Calculated properties

At the r2SCAN meta-GGA level, LaZn2AlSi (Imm2) shows a bare Drude plasma energy of 3.14 eV, a minimum Drude plasma frequency over polarization directions of 2.45 eV, a lowest plasmon energy ħω_pl of 14.05 eV, a solar absorptance at zero transmittance of 41 %, a luminous transmittance of a 10 nm thick film of 21 % and an energy width ΔE of the hyperbolic window of 0.00 eV.